Simulation summary

Q: What does LAK on r2SCAN geometries give for an In atom (neighbours O at 2.04, 2.21, 2.21, 2.23 and 2.29 Å; H at 1.90 Å; nearest metal In at 3.02 Å; 1.9 Å from the defect) at an O vacancy holding one H (charge 0; as H on metal; the missing O was bonded to 3 In; nearest metals In at 1.9 Å, In at 2.1 Å, In at 2.5 Å, Zn at 2.6 Å and In at 3.6 Å) in amorphous indium gallium zinc oxide with an atomic ratio of In:Ga:Zn = 3:1:1 (remark: a learned potential made the glass; this form is never the stable one in HSE06)?
A: The l = 0 component of the spin population in the atom's PAW augmentation sphere is 0.006 electrons, the p-electron spin moment of the atom within its PAW sphere is 0.009 electrons and the spin-up minus spin-down d occupation in the atom's PAW sphere is 0.003 electrons.